First-principles data

compound & space group & functional & imaginary part of the dielectric constant due to interband transitions at 0.5 eV & imaginary part of the dielectric constant due to interband transitions at 0.75 eV & imaginary part of the dielectric constant due to interband transitions at 1 eV & imaginary part of the dielectric constant due to interband transitions at 1.25 eV & imaginary part of the dielectric constant due to interband transitions at 1.5 eV & imaginary part of the dielectric constant due to interband transitions at 2 eV \\
\hline
ErCu4Au & F-43m & DFT-r2SCAN & 164 & 54 & 18 & 7.7 & 8.0 & 12 \\